Compound & Symmetry & Theory & Result \\
\hline
LaMnAl11O19 & P63mc, hexagonal & r2SCAN+U & Mn NQCC (absolute value) 1.23 MHz; highest nuclear quadrupole resonance frequency of manganese 0.368 MHz \\
Ag3Ga2Al2 & C2/m, monoclinic & r2SCAN meta-GGA & Al NQCC (absolute value) 6.68 MHz; highest nuclear quadrupole resonance frequency of aluminum 1.94 MHz \\
SrCu2Ga & Pmmn, orthorhombic & r2SCAN meta-GGA & Cu NQCC (absolute value) 30.4 MHz; highest nuclear quadrupole resonance frequency of copper 15.4 MHz; Vzz(Ga) 4.20 ×10²¹ V/m²; η of the EFG at Ga 0.67; Ga NQCC (absolute value) 17.3 MHz; highest nuclear quadrupole resonance frequency of gallium 9.30 MHz \\
HfNbCoSi2 & C2/m, monoclinic & r2SCAN meta-GGA & Nb NQCC (absolute value) 45.3 MHz; highest nuclear quadrupole resonance frequency of niobium 6.98 MHz; Vzz(Co) 5.16 ×10²¹ V/m²; η of the EFG at Co 0.65; Co NQCC (absolute value) 52.4 MHz; highest nuclear quadrupole resonance frequency of cobalt 10.7 MHz \\
Ba4Fe3MoO12 & P4/mmm, tetragonal & r2SCAN+U & Mo NQCC (absolute value) 2.62 MHz; highest nuclear quadrupole resonance frequency of molybdenum 0.785 MHz \\
Y4CuZn2Al & R-3m & r2SCAN meta-GGA & Zn NQCC (absolute value) 0.153 MHz; highest nuclear quadrupole resonance frequency of zinc 0.046 MHz; Vzz(Al) -0.41 ×10²¹ V/m²; η of the EFG at Al 0.00; Al NQCC (absolute value) 1.46 MHz; highest nuclear quadrupole resonance frequency of aluminum 0.437 MHz \\
TaVMo3 & Cmcm, orthorhombic & r2SCAN meta-GGA & V NQCC (absolute value) 1.03 MHz; highest nuclear quadrupole resonance frequency of vanadium 0.220 MHz \\
Sc3Pt2In3 & P-62m, hexagonal & r2SCAN meta-GGA & In NQCC (absolute value) 180 MHz; highest nuclear quadrupole resonance frequency of indium 29.1 MHz \\
MgPd3As & C2/m, monoclinic & r2SCAN meta-GGA & As NQCC (absolute value) 13.6 MHz; highest nuclear quadrupole resonance frequency of arsenic 6.84 MHz \\
K3Cr2HfSe6 & C2/m, monoclinic & r2SCAN+rVV10 & Hf NQCC (absolute value) 504 MHz; highest nuclear quadrupole resonance frequency of hafnium 103 MHz \\
ZrTi2Ga & P2/m, monoclinic & r2SCAN meta-GGA & Ga NQCC (absolute value) 25.2 MHz; highest nuclear quadrupole resonance frequency of gallium 12.8 MHz \\
CaAcReO6 & P312, trigonal & r2SCAN meta-GGA & O NQCC (absolute value) 1.18 MHz; highest nuclear quadrupole resonance frequency of oxygen 0.350 MHz \\
BiTiSbO6 & P312, trigonal & r2SCAN meta-GGA & Ti NQCC (absolute value) 10.5 MHz; highest nuclear quadrupole resonance frequency of titanium 2.25 MHz; Vzz(Sb) 3.21 ×10²¹ V/m²; η of the EFG at Sb 0.00; Sb NQCC (absolute value) 42.2 MHz; highest nuclear quadrupole resonance frequency of antimony 12.7 MHz \\
CuAl2Cl8 & P21/c, monoclinic & r2SCAN+U+rVV10 & Al NQCC (absolute value) 8.61 MHz; highest nuclear quadrupole resonance frequency of aluminum 2.32 MHz \\
Sr4ZnGa2 & I4/mmm & r2SCAN meta-GGA & Zn NQCC (absolute value) 6.71 MHz; highest nuclear quadrupole resonance frequency of zinc 2.01 MHz; Vzz(Ga) -4.86 ×10²¹ V/m²; η of the EFG at Ga 0.72; Ga NQCC (absolute value) 20.1 MHz; highest nuclear quadrupole resonance frequency of gallium 10.9 MHz \\
HfTi2Ru & P4/mmm & r2SCAN meta-GGA & Ti NQCC (absolute value) 3.76 MHz; highest nuclear quadrupole resonance frequency of titanium 0.807 MHz; Vzz(Ru) 0.20 ×10²¹ V/m²; η of the EFG at Ru 0.00; Ru NQCC (absolute value) 2.25 MHz; highest nuclear quadrupole resonance frequency of ruthenium 0.675 MHz \\
TaNiPdPt & I-4m2, tetragonal & r2SCAN meta-GGA & Ni NQCC (absolute value) 22.6 MHz; highest nuclear quadrupole resonance frequency of nickel 11.3 MHz; Vzz(Pd) 2.10 ×10²¹ V/m²; η of the EFG at Pd 0.00; Pd NQCC (absolute value) 33.5 MHz; highest nuclear quadrupole resonance frequency of palladium 10.1 MHz \\
KAl2O2(PO4) & C2/c, monoclinic & r2SCAN meta-GGA & Al NQCC (absolute value) 4.91 MHz; highest nuclear quadrupole resonance frequency of aluminum 1.35 MHz; Vzz(P) 0.37 ×10²¹ V/m²; η of the EFG at P 0.04 \\
CuMgP2O7 & P-1 & r2SCAN+U & Mg NQCC (absolute value) 5.95 MHz; highest nuclear quadrupole resonance frequency of magnesium 1.72 MHz \\
ScAlTe3 & Ama2, orthorhombic & r2SCAN+rVV10 & Al NQCC (absolute value) 2.39 MHz; highest nuclear quadrupole resonance frequency of aluminum 0.686 MHz \\
RbEuBi & P4/nmm, tetragonal & r2SCAN+rVV10 & Eu NQCC (absolute value) 89.5 MHz; highest nuclear quadrupole resonance frequency of europium 26.9 MHz; Vzz(Bi) 12.1 ×10²¹ V/m²; η of the EFG at Bi 0.00; Bi NQCC (absolute value) 123 MHz; highest nuclear quadrupole resonance frequency of bismuth 20.5 MHz \\
CaZn2Al2 & I4/mmm, tetragonal & r2SCAN meta-GGA & Zn NQCC (absolute value) 7.53 MHz; highest nuclear quadrupole resonance frequency of zinc 2.26 MHz; Vzz(Al) -0.89 ×10²¹ V/m²; η of the EFG at Al 0.00; Al NQCC (absolute value) 3.17 MHz; highest nuclear quadrupole resonance frequency of aluminum 0.951 MHz \\
CaMgAuAl & C2/m, monoclinic & r2SCAN meta-GGA & Mg NQCC (absolute value) 6.82 MHz; highest nuclear quadrupole resonance frequency of magnesium 1.90 MHz; Vzz(Al) 1.60 ×10²¹ V/m²; η of the EFG at Al 0.23; Al NQCC (absolute value) 5.68 MHz; highest nuclear quadrupole resonance frequency of aluminum 1.69 MHz \\
LiMgAlH6 & P42nm, tetragonal & r2SCAN meta-GGA & Mg NQCC (absolute value) 2.80 MHz; highest nuclear quadrupole resonance frequency of magnesium 0.780 MHz; Vzz(Al) -0.66 ×10²¹ V/m²; η of the EFG at Al 0.38; Al NQCC (absolute value) 2.34 MHz; highest nuclear quadrupole resonance frequency of aluminum 0.682 MHz \\